Calculated properties

compound & space group & functional & result \\
\hline
monoclinic Au2Rb4IBr & P2/m, No. 10 & r2SCAN+rVV10 shifted to the HSE06 gap & refractive index at long wavelengths 1.89; electronic permittivity 3.56; refractive index at 589 nm 1.99; birefringence at long wavelengths 0.015; birefringence at 589 nm 0.033; Abbe number 11 \\
monoclinic Sr(NO2)2·H2O & P21, No. 4 & r2SCAN & gap slope with pressure 18.5 meV/GPa; calculated gap slope with log volume -0.66 eV; calculated least direct gap slope with log volume -0.66 eV; hydrostatic bulk modulus 35.8 GPa \\
hexagonal Mn3ScSi2 & P6/mmm, No. 191 & r2SCAN & resistivity times mean free path along worst axis 54.4 ×10⁻¹⁶ Ω m² \\
orthorhombic CdCu2Nd2 & Cmmm, No. 65 & r2SCAN & plasma frequency 3.86 eV; rms Fermi velocity 4.14 ×10⁵ m/s; resistivity times mean free path 14.9 ×10⁻¹⁶ Ω m²; lowest plasma frequency 3.20 eV; highest plasma frequency 4.36 eV; resistivity times mean free path along best axis 12.3 ×10⁻¹⁶ Ω m² \\
orthorhombic GaAu14Pd & Amm2, No. 38 & r2SCAN & quadrupole coupling size (Ga) 8.72 MHz; highest NQR line (Ga) 4.73 MHz \\
KSmP2S7 & P21/c & r2SCAN & distance to the next valence band 0.00 eV \\
rhombohedral TaCu3Te3S & R3m, No. 160 & r2SCAN+rVV10 & bulk over shear modulus 1.54; longitudinal sound speed 3.36 km/s; transverse sound speed 1.98 km/s; mean sound speed 2.20 km/s; Debye temperature 225 K; minimum lattice thermal conductivity 0.48 W/(m K) \\
LaNiRhAl2 & P4/nmm & r2SCAN & electrons per atom (filled shells, Rh 4d) 8.5; band centre from the Fermi level (filled shells, Rh 4d) -2.67 eV; electrons per atom (filled shells, Al 3p) 2.1; band centre from the Fermi level (filled shells, Al 3p) -2.75 eV \\
Ca4InGa3 & Pmm2 & r2SCAN & unscreened plasma energy of free electrons 4.07 eV; least unscreened plasma energy over polarisations 1.99 eV; lowest plasmon 12.09 eV; plasmonic quality −ε1/ε2 at 633 nm 0.35; sunlight absorbed by an opaque piece 40 %; daylight through a 10 nm film 31 % \\
monoclinic C2H14N2O6P2 & P21/c, No. 14 & r2SCAN+rVV10 & distance to the next valence band 0.00 eV \\
ottemannite Sn2S3 & - & r2SCAN+rVV10 & electron mass (along c) 0.44 m_e; electron mass (along b) 0.58 m_e; electron mass (along a) 1.8 m_e \\
La2LuSi2 & P4/mbm & r2SCAN & plasma frequency 2.37 eV; rms Fermi velocity 2.83 ×10⁵ m/s; resistivity times mean free path 26.6 ×10⁻¹⁶ Ω m²; lowest plasma frequency 2.35 eV; highest plasma frequency 2.41 eV; resistivity times mean free path along best axis 25.7 ×10⁻¹⁶ Ω m² \\
orthorhombic Au4Ca4Ba3 & Immm, No. 71 & r2SCAN & mean Bader charge (Ba) 1.12 e; mean Bader charge (Ca) 1.22 e; mean Bader charge (Au) -2.06 e \\
CoRh4CuGa2 & P4/mmm & r2SCAN & reflectance (450 nm) 55 %; reflectance (550 nm) 58 %; reflectance (633 nm) 59 %; reflectance (650 nm) 59 % \\
monoclinic Al2Sr2Si & C2/m, No. 12 & r2SCAN & elastic constant (C11) 72.1 GPa; elastic constant (C12) 24.3 GPa; elastic constant (C13) 27.0 GPa; elastic constant (C22) 91.0 GPa; elastic constant (C23) 24.7 GPa; elastic constant (C33) 86.0 GPa \\
Rh17S15 & Pm-3m & r2SCAN & states at the Fermi level 0.44 per eV per atom \\
LiAcZr2N4 & Cmcm & r2SCAN & energy of formation -1.64 eV per atom \\
monoclinic Pt5RhBa12 & C2/m, No. 12 & r2SCAN+rVV10 & states at the Fermi level 0.40 per eV per atom \\
tetragonal GaIr2BaAs & I4mm, No. 107 & r2SCAN & plasma frequency 3.00 eV; rms Fermi velocity 5.96 ×10⁵ m/s; resistivity times mean free path 33.2 ×10⁻¹⁶ Ω m²; lowest plasma frequency 2.59 eV; highest plasma frequency 3.69 eV; resistivity times mean free path along best axis 24.9 ×10⁻¹⁶ Ω m² \\
monoclinic GeVSe3 & P21/m, No. 11 & r2SCAN+rVV10 & states at the Fermi level 0.084 per eV per atom \\
rhombohedral Ta3TiSc4N8 & R-3m, No. 166 & r2SCAN & elastic constant (C11) 495 GPa; elastic constant (C12) 146 GPa; elastic constant (C13) 172 GPa; elastic constant (C33) 485 GPa; elastic constant (C44) 197 GPa; elastic constant (C14) -43.1 GPa \\
tetragonal Mo9W & P4/mmm, No. 123 & r2SCAN & states at the Fermi level per eV per atom of its element (W 5d) 0.37; states at the Fermi level per eV per atom of its element (Mo 4d) 0.48 \\
monoclinic PuMgO4 & P21/c, No. 14 & r2SCAN & electron mass (along b) 2.2 m_e; electron mass (along c) 3.1 m_e \\
Hf5C4O & C2/m & r2SCAN & mean Bader charge (Hf) 2.05 e; mean Bader charge (C) -2.18 e; mean Bader charge (O) -1.50 e \\